Calculated properties

Task: estimate the MACE-MPA-0 (machine-learned potential) result for BaSn3O4 [P-62c].
Answer: minimum optical phonon frequency ω$_{min}$ at the Γ point (imaginary modes negative) 50.79 cm^-1